r2SCAN+rVV10//rev-vdW-DF2 predicts that the reaction Ir(EtCp)(chd)(g) + 9/4 (CH3)3CNH2(g) → Ir(s) + 79/8 C2H4(g) + 9/4 HCN(g) (chd: 1,3-cyclohexadiene) (remark: this method missed its lab check, putting depositions too far uphill) has a reaction energy without zero-point or thermal corrections of 11.41 eV, a free energy change of the reaction at 200 °C, 1 bar of each gas of 3.34 eV, a free energy change of the reaction at 300 °C, 1 bar of each gas of 1.85 eV and a free energy change of the reaction at 400 °C, 1 bar of each gas of 0.38 eV.

transition-state theory on HSE06-D3(BJ)//r2SCAN+rVV10 gives the reaction [C2H3O2]* + WF6 → F* + [C2H3O2]WF5* at a full inhibitor layer of acetic acid (bound by AcOH + OH* → C2H3O2* + H2O; 5.4 per nm²), less one molecule per cell, on amorphous Al2O3 with 7.2 OH/nm² (1.11 nm² slab cell, gas phase at 10 Pa) (remark: not checked against measurements; one patch of a glass that a learned potential made; the product can fall back, so it assumes a further step that takes 1 s; the reference layer relaxed to a lower form; the slab has a lower form; with estimated vibrations) a log10 of the net rate per site in s⁻¹ at 250 °C, for this reaction in the absence of competing ones of -14.0, a log10 of the net rate per site in s⁻¹ at 400 °C, for this reaction in the absence of competing ones of -13.8 and a log10 of the net rate per site in s⁻¹ at 550 °C, for this reaction in the absence of competing ones of -13.7.

HSE06-D3(BJ)//r2SCAN+rVV10 predicts that the reaction O-AlMe(OiPr)* + O → O-Al(OiPr)(CH2)* + OH (hydrogen abstraction by a radical; following O-H* + AlMe2(OiPr) → O-AlMe(OiPr)* + CH4; the grafted Al is bonded to one O and one OH of the surface) on low-cristobalite SiO2(101) with 4.9 single silanol groups per square nanometre (in-plane supercell area 1.63 nm²) (remark: not checked against measurements) has an adsorption energy prior to reaction, negative for binding of -0.04 eV, an energy of reaction between isolated reactants and isolated products of -0.07 eV, a reaction energy ΔE, separated reactants → adsorbed products (before desorption) of -0.25 eV and an energy of desorption of the gaseous product of 0.18 eV.

rev-vdW-DF2 predicts that the reaction AlH2(acac)* → AlH(acac)* + H* on Ru(0001) (acac: acetylacetonate) (remark: this method missed its lab check) has a forward activation barrier from the adsorbed reactant of 0.06 eV and an apparent activation barrier, referenced to the gas-phase reactant of -3.39 eV.